[DFT (PBEsol)] wurtzite GaN with Zn on 12.5% of the cation sites and W on 4.17% of the cation sites, stress-free, one quasi-random Ga40Zn6W2N48 cell (remark: not checked against measurements): lattice constant a = 3.206 Å, lattice constant c = 5.204 Å
[rev-vdW-DF2//r2SCAN+rVV10] bare TiN(100) surface, octylphosphonic acid adsorbed, 1.78 nm² cell (remark: not checked against measurements; crowded by its periodic images; the adsorbed molecule has all but reacted): molecular adsorption energy (negative if bound) = -1.81 eV
[r2SCAN+rVV10] SF4 on the bare tungsten (110) surface, coverage 0.88 per nm², intact (remark: at best metastable, as a reacted form is lower in r2SCAN+rVV10): deformation energy of the surface = 0.05 eV, deformation energy of the adsorbate = 0.16 eV, interaction energy of the deformed adsorbate and surface = -0.62 eV, nonlocal dispersion term of the adsorption energy = -0.27 eV, zero-point energy change on adsorption = 0.00 eV, highest harmonic wavenumber of the adsorbate = 836 cm-1
[PBEsol + Landauer transport] Σ21 (111) twist grain boundary in fcc Rh (remark: the same calculation in r2SCAN missed its lab check): specific resistance = 0.285 fΩ m², mean electron reflection probability = 38.5 %, Landauer conductance per area = 1.353 ×10¹⁵ S/m²
[CCSD(T)//PBE0-D3(BJ)] gas-phase reaction GeEt4 → GeEt3 + Et: bond dissociation enthalpy at 298 K = 325.2 kJ/mol
[transition-state theory on optB88-vdW//r2SCAN+rVV10] amorphous Al2O3 surface with an OH density of 7.2 nm⁻², reaction O-[C4H12NSi]* + MoOF4 → O-MoOF3* + [C4H12NSi]F at a full inhibitor layer of bis(dimethylamino)dimethylsilane (bound by SiMe2(NMe2)2 + H* → SiC4H12N* + C2H7N; 1.8 per nm²), less one molecule per cell,, 1.11 nm² cell, gas at 10 Pa (remark: not checked against measurements; from a constrained structure, not a true saddle; one patch of a glass that a learned potential made; other bonds change too; the slab has a lower form; with estimated vibrations): log10 of the net rate per site in s⁻¹, ignoring competing reactions (250 °C) = 4.2, log10 of the net rate per site in s⁻¹, ignoring competing reactions (400 °C) = 4.2, log10 of the net rate per site in s⁻¹, ignoring competing reactions (550 °C) = 4.1
[r2SCAN meta-GGA] amorphous In2O3, O atom (bonded to 5 In at 2.17 to 2.53 Å), defect-free, quenched sample 4 (remark: such values missed their lab check; a learned potential made the glass): quadrupole coupling C_Q of ¹⁷O = 2.22 MHz, field-gradient asymmetry η = 0.61
[r2SCAN + T-matrix and Boltzmann transport] 4H-CSi, Bi_C center, 4H polytype, hexagonal (h) C site, charge +1, no free-carrier scattering, 1e20 defects/cm³, averaged over directions (remark: this method missed its lab check on dopants that give free carriers): lattice thermal conductivity at 300 K (with only the defect's mass change) = 129 W/(m K)
[ωB97M-V//ωB97X-D3(BJ)] gaseous Hf(NH3)⁺, doublet, cation of: amminehafnium: electronic energy of the quartet relative to the doublet = 0.61 eV
[scalar-relativistic MP2] isolated neutral Li–Au atom pair, lowest electronic state found, relative to the separate atoms (remark: not checked against measurements): interaction energy (1.5 Å apart) = 1.158 eV, interaction energy (1.6 Å apart) = -0.438 eV, interaction energy (1.8 Å apart) = -2.268 eV
[RPBE//r2SCAN+rVV10] Si(100)-(2×1) surface with every surface dimer terminated by one H per atom, etch step H2O2(g) → H2O (near the surface, with no covalent bond to it) + O (on the site's own Si and its neighbour Si), with the surface's Si-Si (the named bond) parted (the first reaction of H2O2 near the Si-Si dimer bond of (*Si)2(*SiH)Si(OH)), 1.18 nm² cell (remark: not checked against measurements): adsorption energy before reaction (negative if bound) = 0.01 eV, reaction energy (from the separated reactants to the product) = -4.79 eV
[harmonic transition-state theory on optB88-vdW//rev-vdW-DF2] loss of one N atom from adsorbed HCN to the surface, forming CH* and N*, on Si-terminated WSi2(112) in the tetragonal phase (remark: the same calculation in rev-vdW-DF2 missed its lab check on barriers; the surface itself rearranges): log10 of the forward rate constant in s⁻¹ (200 °C) = 4.0, log10 of the forward rate constant in s⁻¹ (300 °C) = 5.7, log10 of the forward rate constant in s⁻¹ (400 °C) = 6.8, log10 of the backward rate constant in s⁻¹ (300 °C, per site at unit coverages) = -3.8, log10 of the reaction probability per collision from the gas (300 °C) = 0.0
[scalar-relativistic r2SCAN] isolated neutral Sb–Cs atom pair, lowest electronic state found: highest occupied orbital energy (2.4 Å apart) = -3.68 eV, highest occupied orbital energy (2.6 Å apart) = -3.39 eV, highest occupied orbital energy (2.8 Å apart) = -3.15 eV, highest occupied orbital energy (3 Å apart) = -2.95 eV
[ωB97M-V//ωB97X-D3(BJ)] gaseous Rh(OMe)⁻, doublet, anion of: methoxorhodium (remark: a ground state's spin is unsure; spin-contaminated): electronic energy of the quartet relative to the doublet = 0.08 eV
[HSE06 ΔSCF on r2SCAN+rVV10 geometries] OH-terminated m-HfO2(-111) (terminal OH: 2.3 nm⁻², bridging OH: 2.3 nm⁻²), surface Hf atom (bonded to 6 O, and to Cl of the adsorbate; 1.8 Å below the adsorbate-free surface's top heavy atom; one of 3 alike) beside the adsorbed product of the step O-H* + MoCl5 → O-MoCl4* + HCl, coverage 0.76 per nm² (remark: its lab check passed, but had no case like this; the product may have lower forms; less sure for a transition metal in a compound): core-level Hf 4f7/2 binding-energy shift (relative to the substrate's own line) = 0.31 eV
[rev-vdW-DF2//r2SCAN+rVV10] NH2/NH-terminated a-Si3N4 (4.3 NH2 nm⁻², 4.3 NH nm⁻²), etch step (*N)3SiF + HF(g) → (*N)2SiF2 + *NH (HF breaking the Si-N back bond), at the Si that starts bonded to F at 1.61, N at 1.74, N at 1.74 and N at 1.75 Å, whose 1.75 Å bond breaks, 1.16 nm² cell (remark: r2SCAN+rVV10 missed its lab check on barriers; its edge-sharing tetrahedra may be unusually reactive; one patch of a glass that a learned potential made; one site of one small amorphous model; the surface is metastable, as it has a lower form): activation barrier (from the adsorbed state) = 1.74 eV, transition-state energy (relative to the separated reactants) = 1.11 eV, reverse barrier = 0.55 eV